Relaxed structures from a DFT study of an O vacancy near the interface of orthorhombic Hf0.5Zr0.5O2(100) on amorphous SiO2

They can include metastable forms and reference structures, such as a clean host or a free molecule. Learned potentials proposed many of the starting structures, and made any amorphous part.

A reaction's end (FHHf25O173Si37Zr25), relaxed in r2SCAN:
262
Lattice="11.3069 0 0 0.0483 11.343 0 0 0 25.8547" pbc="T T T"
O 11.186 10.254 0.013
O 6.733 1.049 0.148
O 2.909 5.988 0.135
O 4.977 7.638 0.227
O 7.296 8.837 0.247
O 9.311 1.847 0.252
O 0.392 6.765 0.256
O 2.449 10.884 0.341
O 4.907 4.111 0.377
Zr 9.13 4.094 0.92
Zr 2.416 1.819 0.971
Hf 1.121 4.979 0.98
Hf 3.56 9.256 1.011
Zr 11.297 8.577 1.152
Hf 5.916 2.76 1.337
Zr 4.651 5.818 1.295
Zr 6.828 10.68 1.274
Hf 10.461 0.59 1.432
Hf 8.248 7.363 1.351
O 8.794 10.726 1.734
O 4.254 1.591 1.78
O 10.925 3.669 1.825
O 6.614 6.174 1.826
O 1.866 8.425 1.845
O 7.681 3.304 2.408
O 5.305 10.066 2.393
O 0.924 1.069 2.465
O 2.021 3.377 2.469
O 9.905 7.91 2.514
O 3.159 5.559 2.623
O 8.905 5.585 2.557
O 4.16 7.887 2.64
O 6.478 1.005 2.739
O 11.035 10.21 2.67
O 0.683 6.126 2.911
O 7.481 8.649 2.944
O 5.274 4.042 2.979
O 2.997 10.727 3.03
O 9.774 1.605 3.098
Zr 4.584 0.496 3.618
Zr 0.247 2.836 3.623
Zr 7.06 5.104 3.631
Zr 2.42 7.322 3.607
Zr 9.257 9.681 3.701
Hf 5.648 8.577 3.946
Hf 7.938 1.798 4.014
Hf 3.419 4.067 4.012
Hf 10.293 6.29 4.002
Hf 1.243 10.869 3.98
O 5.81 6.515 4.445
O 3.494 1.98 4.464
O 10.322 4.233 4.51
O 1.233 8.778 4.482
O 8.08 11.083 4.515
O 0.493 1.269 5.04
O 7.282 3.545 5.046
O 9.562 8.075 5.033
O 5.055 10.324 5.026
O 2.743 5.803 5.105
O 1.668 3.544 5.24
O 8.456 5.819 5.207
O 6.173 1.284 5.339
O 3.932 8.073 5.25
O 10.701 10.37 5.268
O 4.673 4.244 5.713
O 0.174 6.509 5.707
O 6.951 8.798 5.661
O 2.459 11.071 5.72
O 9.156 2.005 5.753
Zr 2.291 1.792 6.295
Zr 9.089 4.073 6.297
Zr 4.558 6.337 6.278
Zr 0.061 8.62 6.267
Zr 6.836 10.876 6.289
Hf 10.353 0.622 6.615
Hf 8.108 7.415 6.584
Hf 3.636 9.668 6.613
Hf 5.84 2.868 6.666
Hf 1.348 5.126 6.658
O 6.414 6.224 7.1
O 1.912 8.542 7.12
O 4.118 1.731 7.192
O 10.932 3.968 7.165
O 8.664 10.829 7.167
O 0.808 1.125 7.621
O 9.871 7.95 7.633
O 7.601 3.428 7.72
O 3.127 5.653 7.692
O 5.384 10.23 7.664
O 8.764 5.682 7.838
O 11.021 10.212 7.834
O 4.261 7.975 7.866
O 6.5 1.156 7.996
O 1.97 3.39 7.954
O 0.731 6.263 8.342
O 7.49 8.557 8.322
O 9.739 1.751 8.424
O 5.212 3.947 8.43
O 3.038 10.807 8.382
Zr 6.917 5.221 8.918
Zr 2.485 7.429 8.887
Zr 9.191 9.743 8.892
Zr 4.715 0.64 8.982
Zr 0.15 2.885 8.964
Hf 10.188 6.426 9.18
Hf 1.192 10.834 9.162
Hf 5.68 8.706 9.296
Hf 7.905 1.927 9.362
Hf 3.4 4.038 9.366
O 5.667 6.608 9.689
O 1.187 8.772 9.651
O 10.286 4.362 9.826
O 3.484 1.966 10.003
O 8.245 11.276 9.964
O 0.574 1.216 10.152
O 9.584 8.158 10.233
O 2.698 5.824 10.272
O 5.125 10.463 10.272
O 7.269 3.708 10.424
O 8.382 5.987 10.396
O 10.681 10.385 10.373
O 3.868 8.207 10.557
O 6.158 1.463 10.665
O 1.565 3.547 10.655
O 7 8.96 10.943
O 11.282 6.55 11.027
O 9.142 2.214 11.146
O 4.631 4.298 11.072
O 2.224 10.849 11.138
Zr 9.016 4.289 11.498
Zr 4.425 6.407 11.473
Zr 0.114 8.673 11.455
Zr 2.128 1.576 11.55
Hf 9.992 0.432 11.684
Zr 6.718 10.97 11.705
Hf 8.216 7.572 11.835
Hf 1.193 5.268 11.885
Hf 5.877 3.056 12.148
O 6.364 6.386 12.168
O 1.81 8.235 12.296
Hf 3.331 9.52 12.306
O 10.814 4.001 12.563
O 8.451 11.133 12.599
O 0.219 1.502 12.69
O 2.967 5.824 12.864
O 9.86 8.214 12.892
O 3.441 1.01 12.976
O 8.766 5.831 12.984
O 10.971 10.347 12.952
O 5.135 10.4 13.108
O 6.051 1.282 13.187
O 4.599 7.747 13.212
O 1.829 3.309 13.306
O 7.439 3.825 13.253
Si 0.215 2.894 13.497
O 7.272 8.314 13.53
O 4.483 3.442 13.599
Si 6.098 7.253 13.586
Si 4.749 0.511 13.81
O 0.753 5.887 13.799
Si 10.309 9.312 14.025
Si 7.828 5.173 14.156
O 2.669 9.886 14.166
Si 3.111 3.528 14.409
Si 2.232 6.152 14.353
O 6.51 6.045 14.638
O 0.269 8.742 14.837
O 10.958 2.744 14.967
O 9.186 9.661 15.137
O 2.831 4.904 15.209
O 2.493 7.476 15.222
Si 1.839 8.969 15.189
O 4.669 0.656 15.438
O 2.759 2.334 15.457
O 8.765 4.998 15.46
O 0.306 0.437 16.083
Si 3.98 1.814 16.377
Si 11.094 1.937 16.374
O 4.905 3.16 16.503
O 9.461 7.405 16.469
Si 9.194 9.003 16.636
Si 9.463 5.806 16.691
O 1.753 9.641 16.682
O 10.957 5.228 16.972
O 9.658 1.828 17.067
O 7.338 2.842 17.192
Si 0.524 10.573 17.178
O 0.722 2.843 17.34
O 7.774 9.209 17.429
O 10.438 9.736 17.407
Si 5.958 3.517 17.67
O 3.554 1.417 17.898
O 6.126 5.084 18.035
O 8.684 5.452 18.049
Si 8.418 2.028 18.073
Si 0.27 4.207 18.067
O 0.823 0.022 18.55
O 7.893 0.568 18.571
O 1.467 4.82 18.928
Si 7.357 5.735 18.895
Si 7.113 8.885 18.899
O 5.478 2.747 19.007
O 7.236 7.307 19.114
F 10.517 3.856 19.181
H 8.7 2.757 19.299
O 5.539 9.181 19.267
Si 4.156 1.888 19.355
O 1.699 7.227 19.742
O 7.979 9.724 19.991
Si 0.298 11.072 20.031
Si 8.454 11.267 19.975
O 9.995 0.045 20.083
O 4.612 0.584 20.167
O 7.496 5.05 20.339
Si 1.601 5.707 20.263
O 0.565 9.515 20.271
O 3.243 2.751 20.412
Si 1.698 8.494 20.741
Si 4.806 8.992 20.724
O 3.186 9.132 20.661
O 2.961 5.288 21.003
O 0.976 0.616 21.152
O 7.835 0.771 21.213
O 5.232 4.149 21.287
O 0.441 5.646 21.425
O 5.222 7.569 21.382
Si 3.67 3.932 21.485
Si 6.717 4.585 21.668
Si 4.708 0.293 21.764
O 5.301 10.119 21.791
O 7.486 3.277 22.218
O 1.183 8.019 22.206
O 3.264 0.44 22.419
Si 7.272 1.688 22.391
O 5.701 1.317 22.53
Si 1.694 0.724 22.583
O 6.585 5.79 22.746
Si 0.569 6.604 22.753
Si 5.535 7.022 22.877
O 3.404 3.699 23.069
O 1.411 2.187 23.209
O 10.492 6.648 23.596
O 4.18 6.628 23.651
O 1.202 10.958 23.651
O 8.083 1.338 23.757
O 1.701 6.131 23.793
O 6.244 8.194 23.759
Si 2.548 2.874 24.175
Si 2.883 6.894 24.623
O 3.336 1.734 24.99
O 2.71 8.431 25.106
Si 10.244 6.398 25.209
Si 5.915 8.662 25.25
Si 1.134 11.095 25.246
Si 7.932 1.87 25.255
O 1.909 3.579 25.542
O 10.725 4.765 25.525
O 7.453 3.379 25.605
O 5.231 10.086 25.615
O 0.598 1.214 25.793
O 8.675 5.864 25.769
O 9.718 7.943 25.785

A reaction's end (FHHf25O173Si37Zr25), relaxed in HSE06:
262
Lattice="11.3069 0 0 0.0483 11.343 0 0 0 25.8547" pbc="T T T"
O 9.696 8.008 0.043
O 2.887 6.016 0.139
O 11.221 10.266 0.059
O 6.747 1.094 0.176
O 4.957 7.657 0.23
O 9.315 1.911 0.272
O 0.361 6.809 0.318
O 7.275 8.858 0.267
O 4.895 4.149 0.413
O 2.472 10.948 0.376
Zr 2.422 1.857 0.941
Hf 1.105 4.993 0.948
Zr 9.122 4.144 0.954
Hf 3.575 9.319 1.061
Zr 11.307 8.611 1.22
Zr 4.652 5.858 1.297
Zr 6.843 10.715 1.268
Hf 10.466 0.626 1.431
Hf 5.922 2.804 1.369
Hf 8.234 7.417 1.423
O 8.796 10.769 1.746
O 4.247 1.633 1.776
O 10.92 3.73 1.839
O 6.592 6.225 1.878
O 1.876 8.483 1.889
O 0.94 1.113 2.45
O 2.026 3.43 2.43
O 7.698 3.35 2.438
O 5.33 10.112 2.393
O 8.894 5.634 2.596
O 9.917 7.952 2.577
O 6.482 1.047 2.747
O 3.207 5.61 2.651
O 4.167 7.941 2.663
O 11.034 10.257 2.694
O 0.714 6.178 2.932
O 5.301 4.071 3.004
O 7.499 8.714 2.97
O 3.026 10.764 3.026
O 9.802 1.653 3.098
Zr 4.599 0.532 3.61
Zr 0.267 2.87 3.611
Zr 2.433 7.352 3.619
Zr 7.067 5.14 3.658
Zr 9.277 9.719 3.731
Hf 7.96 1.838 4.022
Hf 3.439 4.104 4.016
Hf 10.318 6.323 4.023
Hf 5.662 8.617 3.963
Hf 1.267 10.907 3.98
O 3.525 2.019 4.458
O 10.364 4.269 4.522
O 5.85 6.564 4.479
O 1.271 8.822 4.503
O 8.123 11.133 4.53
O 0.528 1.308 5.021
O 5.085 10.371 5.019
O 7.316 3.587 5.061
O 2.773 5.842 5.116
O 9.588 8.121 5.062
O 1.698 3.576 5.228
O 8.492 5.849 5.226
O 6.215 1.321 5.342
O 3.967 8.106 5.266
O 10.736 10.403 5.274
O 9.194 2.057 5.75
O 4.705 4.293 5.707
O 0.209 6.562 5.713
O 6.987 8.852 5.665
O 2.498 11.122 5.706
Zr 2.324 1.826 6.279
Zr 9.125 4.108 6.3
Zr 4.592 6.37 6.282
Zr 0.092 8.657 6.272
Zr 6.873 10.915 6.285
Hf 10.381 0.661 6.609
Hf 8.136 7.456 6.593
Hf 3.666 9.709 6.608
Hf 5.874 2.909 6.661
Hf 1.38 5.163 6.656
O 6.44 6.273 7.113
O 1.938 8.604 7.134
O 4.149 1.784 7.185
O 10.96 4.022 7.173
O 8.693 10.875 7.178
O 0.842 1.166 7.585
O 9.91 7.988 7.64
O 5.42 10.271 7.642
O 7.643 3.469 7.717
O 3.16 5.696 7.687
O 8.786 5.725 7.847
O 11.049 10.251 7.827
O 2.003 3.429 7.934
O 4.285 8.018 7.867
O 6.539 1.196 7.979
O 0.775 6.309 8.335
O 7.537 8.612 8.317
O 9.793 1.796 8.418
O 5.263 4 8.414
O 3.087 10.862 8.365
Zr 0.197 2.917 8.948
Zr 6.957 5.253 8.912
Zr 2.518 7.468 8.877
Zr 9.241 9.771 8.883
Zr 4.763 0.675 8.953
Hf 1.241 10.854 9.143
Hf 10.229 6.45 9.18
Hf 7.952 1.963 9.349
Hf 3.441 4.073 9.346
Hf 5.722 8.741 9.283
O 5.726 6.65 9.681
O 1.233 8.804 9.654
O 10.337 4.389 9.829
O 3.564 2.005 9.994
O 8.327 11.316 9.972
O 0.672 1.251 10.093
O 2.752 5.866 10.249
O 9.622 8.191 10.227
O 5.201 10.508 10.227
O 7.328 3.744 10.408
O 8.438 6.005 10.409
O 10.737 10.416 10.363
O 3.912 8.243 10.547
O 6.219 1.492 10.62
O 1.631 3.58 10.623
O 7.046 8.995 10.935
O 4.683 4.349 11.04
O 0.032 6.592 11.006
O 9.182 2.251 11.143
O 2.293 10.879 11.122
Zr 4.473 6.448 11.439
Zr 0.142 8.703 11.44
Zr 2.204 1.58 11.507
Zr 9.065 4.314 11.503
Hf 9.998 0.447 11.667
Zr 6.758 11.002 11.671
Hf 1.254 5.305 11.847
Hf 8.248 7.593 11.833
Hf 5.925 3.086 12.095
O 6.398 6.428 12.148
O 1.825 8.28 12.295
Hf 3.355 9.537 12.338
O 10.893 4.025 12.514
O 0.297 1.519 12.59
O 8.468 11.161 12.59
O 3.023 5.867 12.826
O 9.91 8.212 12.872
O 10.968 10.363 12.947
O 3.48 1.024 12.975
O 8.789 5.84 13.011
O 6.097 1.305 13.116
O 5.181 10.432 13.072
O 7.46 3.853 13.221
O 4.629 7.792 13.174
O 1.935 3.305 13.264
Si 0.323 2.904 13.399
O 7.303 8.331 13.521
O 4.563 3.458 13.567
Si 6.118 7.29 13.561
Si 4.812 0.544 13.772
O 0.823 5.878 13.77
Si 10.341 9.304 14.016
Si 7.804 5.193 14.15
O 2.712 9.89 14.206
Si 2.294 6.164 14.321
Si 3.2 3.548 14.382
O 6.481 6.071 14.603
O 0.306 8.754 14.826
O 11.128 2.706 14.866
O 9.192 9.586 15.117
O 2.926 4.93 15.161
O 2.53 7.476 15.209
Si 1.87 8.963 15.208
O 4.8 0.693 15.397
O 2.935 2.409 15.502
O 8.628 4.995 15.523
O 0.347 0.277 15.97
Si 11.079 1.763 16.171
Si 4.175 1.851 16.372
O 9.503 1.619 16.503
O 9.476 7.333 16.474
O 5.175 3.13 16.57
Si 9.181 8.926 16.61
O 1.753 9.569 16.732
Si 9.382 5.752 16.756
O 10.773 4.971 17.034
Si 0.491 10.496 17.158
O 0.51 2.605 17.345
O 7.749 9.127 17.389
O 10.411 9.659 17.382
O 7.585 3.077 17.489
Si 6.104 3.57 17.819
O 3.738 1.388 17.869
Si 8.931 2.298 17.87
Si 10.841 3.698 18.077
O 6.134 5.158 18.185
O 8.678 5.52 18.194
O 0.626 0.032 18.515
O 8.546 1.046 18.81
Si 7.061 8.903 18.866
O 5.587 2.738 19.102
Si 7.361 5.809 19.065
O 5.442 8.925 19.145
O 7.409 7.393 19.313
Si 4.292 1.81 19.351
O 0.188 4.163 19.478
O 1.004 6.716 19.645
O 7.661 10.071 19.803
O 0.837 9.326 19.885
Si 8.551 0.02 20.041
Si 0.327 10.832 19.999
O 4.74 0.485 20.13
O 3.123 8.198 20.29
O 10.073 10.821 20.323
O 3.314 2.599 20.382
Si 0.902 5.274 20.373
O 7.42 5.043 20.483
Si 1.531 8.024 20.453
Si 4.666 8.582 20.548
O 2.393 4.923 20.823
O 0.982 0.36 21.145
O 4.927 4.523 21.143
O 8.071 0.863 21.303
Si 3.479 3.889 21.379
O 5.358 7.367 21.359
O 4.778 9.783 21.618
Si 4.644 0.034 21.685
Si 6.446 4.565 21.688
O 0.064 5.443 21.771
O 0.973 7.884 21.974
O 6.856 3.095 22.167
H 10.253 4.288 22.28
O 3.263 0.456 22.353
Si 7.184 1.551 22.424
Si 1.686 0.629 22.56
O 5.816 0.705 22.558
F 9.622 3.659 22.572
Si 0.418 6.637 22.845
O 6.449 5.645 22.905
Si 5.509 6.968 22.922
O 3.314 3.675 22.984
O 1.37 2.107 23.14
O 4.088 6.72 23.633
O 10.389 6.819 23.716
O 1.255 10.903 23.689
O 8.046 1.445 23.788
O 1.621 6.279 23.833
O 6.226 8.166 23.772
Si 2.475 2.85 24.111
Si 2.842 6.975 24.663
O 3.296 1.758 24.952
O 2.683 8.497 25.171
Si 7.93 1.941 25.286
Si 10.197 6.474 25.304
Si 5.905 8.673 25.257
Si 1.159 11.102 25.273
O 1.852 3.595 25.469
O 10.692 4.834 25.544
O 5.233 10.102 25.622
O 7.444 3.435 25.67
O 0.6 1.225 25.783
O 8.652 5.922 25.844

A reaction's end (FHHf25O173Si37Zr25), relaxed in HSE06:
262
Lattice="11.3069 0 0 0.0483 11.343 0 0 0 25.8547" pbc="T T T"
O 11.208 10.236 0.036
O 2.923 5.979 0.133
O 6.754 1.047 0.167
O 4.994 7.634 0.235
O 9.325 1.855 0.254
O 0.4 6.766 0.268
O 7.307 8.842 0.253
O 2.462 10.886 0.346
O 4.936 4.13 0.387
Zr 9.139 4.098 0.934
Zr 2.416 1.809 0.972
Hf 1.132 4.977 0.985
Hf 3.572 9.251 1.011
Zr 11.303 8.564 1.173
Hf 5.926 2.767 1.346
Zr 4.662 5.819 1.3
Zr 6.835 10.676 1.283
Hf 10.463 0.583 1.434
Hf 8.25 7.363 1.363
O 8.792 10.737 1.749
O 4.249 1.616 1.79
O 10.926 3.698 1.846
O 6.612 6.188 1.851
O 1.871 8.442 1.856
O 7.686 3.313 2.416
O 5.311 10.074 2.394
O 0.921 1.073 2.462
O 2.017 3.373 2.469
O 9.904 7.916 2.525
O 3.163 5.562 2.616
O 8.899 5.59 2.569
O 4.157 7.891 2.644
O 6.475 1.008 2.742
O 11.03 10.208 2.677
O 0.695 6.155 2.913
O 7.489 8.674 2.94
O 5.284 4.062 2.979
O 3.006 10.757 3.031
O 9.786 1.62 3.093
Zr 4.584 0.499 3.611
Zr 0.247 2.834 3.62
Zr 7.062 5.108 3.636
Zr 2.422 7.321 3.602
Zr 9.259 9.681 3.704
Hf 5.653 8.581 3.947
Hf 7.945 1.8 4.015
Hf 3.424 4.068 4.008
Hf 10.299 6.29 4.006
Hf 1.248 10.87 3.979
O 3.521 1.988 4.474
O 10.348 4.242 4.521
O 5.833 6.526 4.456
O 1.259 8.784 4.489
O 8.106 11.092 4.522
O 0.506 1.271 5.03
O 7.296 3.552 5.043
O 9.573 8.081 5.032
O 5.066 10.334 5.018
O 2.755 5.808 5.094
O 1.682 3.54 5.236
O 8.471 5.817 5.208
O 6.201 1.284 5.345
O 3.951 8.072 5.252
O 10.715 10.365 5.266
O 9.177 2.024 5.742
O 4.688 4.263 5.703
O 0.189 6.529 5.7
O 6.97 8.818 5.65
O 2.473 11.088 5.711
Zr 2.299 1.791 6.284
Zr 9.097 4.075 6.292
Zr 4.565 6.336 6.27
Zr 0.069 8.621 6.26
Zr 6.846 10.876 6.281
Hf 10.358 0.625 6.606
Hf 1.353 5.13 6.649
Hf 8.112 7.42 6.579
Hf 3.641 9.672 6.604
Hf 5.844 2.873 6.66
O 6.413 6.246 7.103
O 1.911 8.566 7.123
O 4.117 1.756 7.193
O 10.931 3.991 7.17
O 8.665 10.848 7.173
O 0.813 1.137 7.6
O 9.879 7.96 7.624
O 5.39 10.24 7.643
O 7.607 3.439 7.708
O 3.129 5.668 7.673
O 8.759 5.691 7.831
O 11.021 10.219 7.822
O 1.968 3.402 7.946
O 4.255 7.986 7.863
O 6.495 1.168 7.992
O 0.743 6.281 8.328
O 7.505 8.58 8.307
O 9.755 1.771 8.41
O 5.225 3.971 8.415
O 3.052 10.828 8.365
Zr 0.157 2.887 8.947
Zr 6.921 5.226 8.905
Zr 2.485 7.433 8.873
Zr 9.206 9.744 8.876
Zr 4.716 0.644 8.963
Hf 1.204 10.831 9.149
Hf 10.195 6.424 9.169
Hf 7.913 1.931 9.348
Hf 5.69 8.711 9.28
Hf 3.409 4.036 9.354
O 1.203 8.777 9.649
O 5.688 6.619 9.68
O 10.309 4.366 9.827
O 3.509 1.971 10.001
O 8.287 11.288 9.964
O 0.6 1.222 10.12
O 2.715 5.829 10.248
O 9.589 8.162 10.216
O 5.154 10.476 10.237
O 7.285 3.716 10.404
O 8.397 5.983 10.383
O 10.696 10.383 10.355
O 3.878 8.207 10.546
O 6.181 1.465 10.649
O 1.586 3.545 10.643
O 7.011 8.977 10.928
O 4.649 4.316 11.049
O 11.296 6.562 11.006
O 9.148 2.228 11.127
O 2.245 10.862 11.117
Zr 4.433 6.413 11.447
Zr 0.105 8.673 11.435
Zr 2.131 1.571 11.528
Zr 9.023 4.29 11.48
Hf 9.969 0.429 11.655
Zr 6.715 10.978 11.685
Hf 8.213 7.574 11.817
Hf 1.196 5.266 11.864
Hf 5.882 3.06 12.123
O 6.364 6.398 12.146
O 1.791 8.254 12.282
Hf 3.321 9.513 12.301
O 10.816 4 12.548
O 0.223 1.504 12.641
O 8.433 11.156 12.585
O 2.969 5.834 12.831
O 9.859 8.215 12.874
O 10.948 10.349 12.925
O 3.424 1.014 12.968
O 8.763 5.829 12.962
O 5.127 10.413 13.071
O 6.038 1.286 13.157
O 7.439 3.833 13.23
O 4.599 7.748 13.184
O 1.824 3.3 13.304
Si 0.212 2.881 13.47
O 7.269 8.313 13.51
O 4.48 3.439 13.563
Si 6.095 7.257 13.562
Si 4.739 0.517 13.783
O 0.767 5.878 13.772
Si 10.304 9.315 14.006
Si 7.819 5.182 14.133
O 2.674 9.879 14.164
Si 2.241 6.152 14.324
Si 3.119 3.53 14.386
O 6.498 6.048 14.608
O 0.266 8.758 14.818
O 10.927 2.692 14.924
O 9.183 9.668 15.118
O 2.858 4.912 15.174
O 2.485 7.472 15.2
Si 1.835 8.965 15.178
O 4.678 0.648 15.412
O 2.799 2.356 15.458
O 8.736 5.018 15.451
O 0.337 0.426 16.075
Si 11.105 1.92 16.344
Si 4.016 1.811 16.361
O 4.985 3.121 16.49
O 9.43 7.422 16.451
Si 9.184 9.017 16.618
Si 9.463 5.826 16.667
O 1.746 9.622 16.678
O 10.97 5.275 16.899
O 9.67 1.755 17.047
Si 0.525 10.563 17.171
O 7.396 2.842 17.274
O 0.694 2.867 17.287
O 7.771 9.234 17.422
O 10.432 9.741 17.384
Si 5.987 3.501 17.689
O 3.581 1.418 17.879
Si 0.167 4.211 18.038
O 6.152 5.069 18.025
O 8.71 5.464 18.045
Si 8.457 1.948 18.055
O 0.804 0.013 18.547
O 7.904 0.542 18.608
H 10.394 3.909 18.945
Si 7.374 5.735 18.884
Si 7.107 8.881 18.883
O 5.48 2.744 19.015
O 1.357 4.76 18.968
O 7.234 7.304 19.071
Si 4.16 1.879 19.346
O 5.535 9.164 19.26
F 8.853 2.692 19.393
O 1.662 7.176 19.739
O 7.967 9.695 19.996
Si 0.301 11.039 20.031
Si 8.459 11.229 20.014
O 10.045 11.327 20.11
O 4.605 0.572 20.155
O 0.585 9.484 20.235
O 7.482 5.077 20.341
Si 1.544 5.663 20.273
O 3.251 2.734 20.405
O 3.186 9.065 20.642
Si 1.692 8.449 20.722
Si 4.804 8.964 20.715
O 2.912 5.25 20.997
O 0.967 0.575 21.163
O 7.841 0.718 21.254
O 5.211 4.173 21.29
O 5.243 7.559 21.389
Si 3.655 3.917 21.48
O 0.407 5.629 21.456
Si 6.705 4.585 21.659
Si 4.697 0.277 21.75
O 5.276 10.102 21.777
O 7.46 3.261 22.187
O 1.161 8.009 22.19
O 3.257 0.426 22.41
Si 7.264 1.675 22.392
O 5.695 1.295 22.515
Si 1.688 0.698 22.589
O 6.588 5.778 22.753
Si 0.56 6.604 22.766
Si 5.548 7.015 22.885
O 3.383 3.672 23.061
O 1.401 2.159 23.215
O 10.493 6.652 23.621
O 4.19 6.631 23.655
O 1.211 10.937 23.666
O 8.069 1.359 23.766
O 1.707 6.153 23.797
O 6.255 8.186 23.769
Si 2.534 2.855 24.176
Si 2.897 6.894 24.628
O 3.326 1.728 24.998
O 2.733 8.426 25.118
Si 10.251 6.398 25.231
Si 7.94 1.876 25.268
Si 5.928 8.658 25.258
Si 1.145 11.082 25.258
O 1.903 3.564 25.546
O 10.729 4.769 25.545
O 7.466 3.38 25.629
O 5.246 10.079 25.628
O 0.603 1.197 25.8
O 8.687 5.862 25.793
O 9.728 7.937 25.81
